{"formula": "La2W4SiGe3C2", "sg": "I4mm, No. 107", "xc": "LDA", "density of states within about 0.4 eV of the Fermi level [states/eV per atom]": 0.477}
{"formula": "NbW4Mo", "sg": "C2/m, No. 12", "case": "+3% uniaxial strain along [010]", "xc": "HISS", "density of states within about 0.2 eV of the Fermi level [states/eV per atom]": 0.254, "energy relative to the unstrained cell [meV/atom]": 14.15, "uniaxial stress, positive in tension [GPa]": 9.948}